Calculated properties

Q: What does r²SCAN give for MnNbVO6 (P1) (on the lattice of CuNbVO6)?
A: The magnetic moment is 0.56 μ_B/atom.

Task: estimate the TPSS result for MnScAlS2Se2 (P1).
Answer: magnetic moment 0.71 μ_B/atom

Q: What does TM give for Co$_5$Pt (Cmmm)?
A: The magnetic moment is 1.51 μ_B/atom.

Q: What does rev-vdW-DF2 give for α-oxygen?
A: The magnetic moment is 1.00 μ_B/atom.

Q: What does r²SCAN give for NbCoSi (F$\bar{4}$3m) (constrained to the VCoSi lattice)?
A: The magnetic moment is 0.00 μ_B/atom.

Q: What does LDA give for antiperovskite Mn$_3$HgN (Pm$\bar{3}$m) (remark: not the ground state)?
A: The magnetic moment is 0.76 μ_B/atom.

Q: What does GGA-PBEsol give for manganese hexafluorozirconate (MnZrF$_6$) (R$\bar{3}$)?
A: The magnetic moment is 0.62 μ_B/atom.

Experimentally, unstrained MnCo2Ge (Fm-3m) has a saturation moment per atom of 1.27 μB (magnetisation measurement).
Task: estimate the LDA result for L21 MnCo$_2$Ge ((001)-plane biaxial strain: -3%).
Answer: magnetic moment 1.23 μ_B/atom

Q: What does WC give for cobalt monoboride (CoB) (P6$_3$/mmc) (constrained to the IrB lattice) (remark: doubtful)?
A: The magnetic moment is 0.00 μ_B/atom.

Q: What does BEEF-vdW give for YbNi$_4$Au (F$\bar{4}$3m) (remark: 4f moments left out)?
A: The magnetic moment is 0.24 μ_B/atom.

Q: What does GGA-PBEsol give for SrCaFe4Ge4 (Cmmm)?
A: The magnetic moment is 0.40 μ_B/atom.

Q: What does HSE give for MnFeInGa (Pmmm) ((010)-plane biaxial strain: -1%)?
A: The magnetic moment is 1.67 μ_B/atom.